{"formula": "BH on Ru(101̄1)", "xc": "rev-vdW-DF2", "minimum adsorbate–surface B–Ru distance [Å]": 2.18, "B–H bond distance in the adsorbate [Å]": 1.22}